DFT results

| crystal | case | theory | Ge(central)–Sn(leaving) Wiberg index | IAO-derived charge of the germanium center [e] | IAO charge q(Sn) of the leaving atom [e] |
|---|---|---|---|---|---|
| third transition state in the aqueous cleavage of the Ge-Sn bond of GeF3-SnH3 (a cluster model of GeSn) by F⁻ | 3 further explicit waters, etchant at 1 mol/L, associative path; at this point: Ge-Sn breaks | ωB97M-V/SMD//B3LYP-D4 | 0.05 | 1.93 | -0.16 |